When Sr2Ca2Bi2S (space group I4/mmm, no. 139) is calculated with PET-MAD-S 1.6 (machine-learned potential), the shear modulus (Hill average) is 26.63 GPa, the Young's modulus (Hill average) is 63.66 GPa, the elastic constant C11 is 87.65 GPa, the elastic constant C12 is 6.43 GPa, the elastic constant C13 is 10.48 GPa and the elastic constant C33 is 83.47 GPa.
We ran PBEsol on neutral V_H in K2LiAlH6 (space group Fm-3m, no. 225) (cell size N_atoms = 40) and found that its calculated widest gap near the Fermi level is 1.435 eV and its calculated gap between filled and empty levels is 0.320 eV.
When the (001) facet of Ta2Cr (space group I4/mmm, no. 139) (14.5 Å thin film) is calculated with HISS (remark: doubtful: it includes the strain energy of another functional's geometry), the surface energy is 2.5 J/m2.
When NbW5Ga2 (space group P-4m2) is calculated with SevenNet-l3i5 (machine-learned potential), the bulk modulus is 239 GPa.
When YFeCrSi2 (space group I-4m2) is calculated with r2SCAN, the density of states within about 0.2 eV of the Fermi level is 0.468 states/eV per atom, the spin polarisation near the Fermi level is -19.28 % and the largest spin moment on one atom is 2.385 μB.
We ran rev-vdW-DF2 on the (11-20) surface of CaAuAs (space group P-6m2) (19.5 Å film) and found that its density of states within about 0.2 eV of the Fermi level is 0.278 states/eV per atom.
When the (110) facet of K2Pd2CoS4 (space group Fmmm, no. 69) (5.3 Å thin film) is calculated with LDA, the work function is 3.2 eV.
We ran optB86b-vdW on HfTi3Cr2Si4 (space group Amm2) and found that its density of states within about 0.4 eV of the Fermi level is 0.597 states/eV per atom.
We ran r2SCAN on Au_Ni (next to 2 Cr, 2 Fe and 8 Ni) in CrFeNi6 (space group P4/mmm, no. 123) (1 out of 24) and found that its lattice constant a is 3.554 Å, its lattice constant c is 7.125 Å, its mean distance from the doped site to its 12 nearest neighbours is 2.581 Å and its change in volume per atom is 2.440 %.
We ran r2SCAN+D3(BJ) on neutral V_Zr in Sc2ZrAlC (space group P4/mmm, no. 123) (relative to the pure elements, supercell of 30 atoms) and found that its defect formation energy is 3.7 eV.
We ran r2SCAN on the (11-20) surface of Ti4AuAsN2 (space group P-6m2) (4.6 Å film) and found that its mean distance to the nearest neighbour is 2.166 Å, its distance between the film's outermost nuclei is 3.880 Å and its shortest distance between two atoms is 1.916 Å.
We ran r2SCAN+rVV10 on Pb_Ge in Hf4Co7Ge6 (space group Im-3m, no. 229) (1 out of 12) and found that its density of states within about 0.4 eV of the Fermi level is 0.503 states/eV per atom.